Calculated properties

compound	space group	system	functional	remark	first (lowest) phonon-scattering resonance frequency, from phase shifts, whether sharp or broad [THz]
C	Fd-3m	substitutional Mo dopant, neutral, 2 unpaired electrons	PBEsol (partly with r2SCAN force constants) + T-matrix	not checked against measurements; leaves out scattering by the defect's spin or reorientation; from a small supercell, whose images affect the defect strongly	5.1
ZnInGaO4	R3m	As replacing Ga, ordered model, neutral	PBEsol (partly with r2SCAN force constants) + T-matrix	not checked against measurements; the real, disordered material conducts heat much less well	2.2
w-AlN	-	Hf replacing Al, charge +1	HSE06 (partly with r2SCAN force constants) + T-matrix	not checked against measurements; the defect's scattering is probably a little low; a charged defect's resonance can depend on the cell's size	3.1
GaSb-I	-	B replacing Sb, charge -2	r2SCAN + T-matrix	not checked against measurements; the defect's scattering is probably a little low; a charged defect's resonance can depend on the cell's size	2.8
Si-I	-	C at an interstitial site, charge +1, 1 unpaired electron	PBEsol (partly with r2SCAN force constants) + T-matrix	not checked against measurements; leaves out scattering by the defect's spin or reorientation; from a small supercell, whose images affect the defect strongly	2.3
cubic AlP	-	O at an interstitial site, charge -2	PBEsol (partly with r2SCAN force constants) + T-matrix	not checked against measurements; the defect's scattering is probably a little low; a charged defect's resonance can depend on the cell's size	4.8
zinc-blende GaP	F-43m	interstitial As, charge -1	PBEsol (partly with r2SCAN force constants) + T-matrix	not checked against measurements; the defect's scattering is probably a little low; a charged defect's resonance can depend on the cell's size; from a small supercell, whose images affect the defect strongly	1.4
c-BN	-	W replacing B, neutral, 1 unpaired electron	PBEsol (partly with r2SCAN force constants) + T-matrix	not checked against measurements; leaves out scattering by the defect's spin or reorientation; from a small supercell, whose images affect the defect strongly; the force constants are rough; sensitive to a small gap between the defect's levels	3.5
baddeleyite-type HfO2	-	Mg replacing Hf, charge -2	r2SCAN + T-matrix	not checked against measurements; the defect's scattering is probably a little low; a charged defect's resonance can depend on the cell's size; the host's anharmonic force constants fit less well than usual	4.6
4H-SiC	-	P at an interstitial site, 4H polytype, charge +3	r2SCAN + T-matrix	not checked against measurements; the defect's scattering is probably a little low; a charged defect's resonance can depend on the cell's size	7.4
c-BP	-	F replacing P, charge +1, 1 unpaired electron, F relaxed off the site	PBEsol (partly with r2SCAN force constants) + T-matrix	not checked against measurements; leaves out scattering by the defect's spin or reorientation; from a small supercell, whose images affect the defect strongly	4.2
diamond-cubic Ge	Fd-3m	Na on Ge's site, charge -3, Na relaxed off the site, like an interstitial beside a vacancy	r2SCAN + T-matrix	not checked against measurements; rough, as an atom is too loosely held to be harmonic	1.7
alpha-Al2O3	R-3c	As replacing O, charge -1	PBEsol (partly with r2SCAN force constants) + T-matrix	not checked against measurements; the defect's scattering is probably a little low; a charged defect's resonance can depend on the cell's size	3.2
zinc-blende GeSi	F-43m	Cr replacing Ge, ordered model, charge -1, 3 unpaired electrons	HSE06 (partly with r2SCAN force constants) + T-matrix	not checked against measurements; leaves out scattering by the defect's spin or reorientation; rough, as its electronic state depends on the k-points; the real, disordered material conducts heat much less well; rough, as an atom is too loosely held to be harmonic	0.56
wurtzite InN	P63mc	Ga replacing In, neutral	PBEsol (partly with r2SCAN force constants) + T-matrix	not checked against measurements; the host's gap nearly or wholly closes in this functional	4.6
β-Ga2O3	C2/m	W on Ga's site, octahedral Ga site, charge +3	HSE06 (partly with r2SCAN force constants) + T-matrix	not checked against measurements; the defect's scattering is probably a little low; a charged defect's resonance can depend on the cell's size; the change in the bonds probably reaches beyond the atoms calculated	1.4